Simulation summary

| crystal | case | theory | net spin on the atom (in its Voronoi cell) [electrons] |
|---|---|---|---|
| silicon-I | pair made of a substitutional gallium atom and an interstitial iron atom, charge 0, spin 3/2, about C3v symmetry, nucleus: Si with 4 Si at 2.35 to 2.36 Å, 4.58 Å from the atom with the most spin, mean of 3 alike | r2SCAN on HSE06 geometries | 0.005 |